Simulation summary

According to HSE06//r²SCAN+rVV10, the removal of one surface atom as SiF4(g) on initially unpassivated silicon (111), 2×2 adatom model with rest atoms, after adsorbing 3.9 fluorine atoms per nm² (1.53 nm² surface cell) (remark: not checked against measurements; an upper bound) has a minimum removal energy over the sites sampled, any ligands coming from the surface of 3.25 eV.
According to HSE06//r²SCAN+rVV10, the removal of one surface atom as SiF(g) on initially bare 4H-SiC(11-20), after adsorbing 0.9 HF per nm² (1.07 nm² cell) (remark: not checked against measurements; an upper bound) has a minimum removal energy over the sites sampled, any ligands coming from the surface of 8.94 eV.
At the rev-vdW-DF2//r²SCAN+rVV10 level, the removal of one surface atom as Ag(g) on Br-adsorbed Ag(111) (θ = 4.6 Br/nm², initially adsorbate-free surface) (0.86 nm² surface cell) (remark: not checked against measurements; an upper bound) shows a minimum removal energy over the sites sampled, any ligands coming from the surface of 3.10 eV.
At the rev-vdW-DF2//r²SCAN+rVV10 level, the removal of one surface atom as SiCl(g) on initially bare Si0.5Ge0.5(100)-p(2×2) with buckled dimers after adsorption of 3.3 Cl per nm² (1.23 nm² surface cell) (remark: not checked against measurements; an upper bound; one random arrangement of the alloy) shows a minimum removal energy over the sites sampled, any ligands coming from the surface of 4.45 eV.
According to rev-vdW-DF2//r²SCAN+rVV10, the removal of one surface atom as NF3(g) on initially bare ZrN(100) with 7.2 N per nm² removed and 3 F put in place of each (0.84 nm² surface cell) (remark: not checked against measurements; a rebuilt layer, which a real surface needn't reach; an upper bound) has a minimum removal energy over the sites sampled, any ligands coming from the surface of 17.51 eV.
At the HSE06//r²SCAN+rVV10 level, the removal of one surface atom as GeCl2(g) on (2×1)-reconstructed Ge(100) with one H on every dimer atom after H→Cl exchange of 3.1 per nm² (1.28 nm² surface cell) (remark: not checked against measurements; an upper bound) shows a minimum removal energy over the sites sampled, any ligands coming from the surface of 3.72 eV.
According to r²SCAN+rVV10, the removal of one surface atom as NbH(g) on initially bare NbN(100), after adsorbing 20.6 H per nm² (0.78 nm² cell) (remark: not checked against measurements; a rebuilt layer, which a real surface needn't reach; an upper bound) has a minimum removal energy over the sites sampled, any ligands coming from the surface of 8.40 eV.
According to r²SCAN+rVV10, the removal of one surface atom as CF2(g) on H-terminated 2×1 diamond(100) surface (one H per dimer atom) carrying 2.0 adsorbed HF per nm² (1.01 nm² surface cell) (remark: not checked against measurements; a rebuilt layer, which a real surface needn't reach; an upper bound) has a minimum removal energy over the sites sampled, any ligands coming from the surface of 5.72 eV.